LDA run on InBAsSb [#160] finished: frequency of the lowest Γ-point optical mode (negative values denote imaginary frequencies) = 53.79 1/cm
GGA-PBEsol run on NiAs-type magnesium telluride [#194] finished: frequency of the lowest Γ-point optical mode (negative values denote imaginary frequencies) = 94.09 1/cm, average high-frequency dielectric constant = 9.041